When Hf3AlN (Cmcm) is calculated with HISS, the volume is 16.6 Å³ per atom. We ran r2SCAN+rVV10 on Ba2AgCu (P21/m) and found that its volume is 33.6 Å³ per atom. When NbO2I (Pnma) is calculated with r2SCAN+D3(BJ), the volume is 19.3 Å³ per atom. When HfTi3V2Ta4C10 (Pm) is calculated with DFT-r2SCAN, the volume is 10.5 Å³ per atom. We ran EAM (force field) on TiAl4 (I4/m) and found that its volume is 17.0 Å³ per atom. When indium antimonate (InSbO4) (Cmmm) is calculated with DFT-r2SCAN, the volume is 12.3 Å³ per atom. We ran DFT-HSE06 on TaNbW4Mo10 (P4/mmm) and found that its volume is 15.8 Å³ per atom. We ran SevenNet-0 (machine-learned potential) on Nb4CoIr3Pb4 (P-43m) and found that its volume is 20.7 Å³ per atom.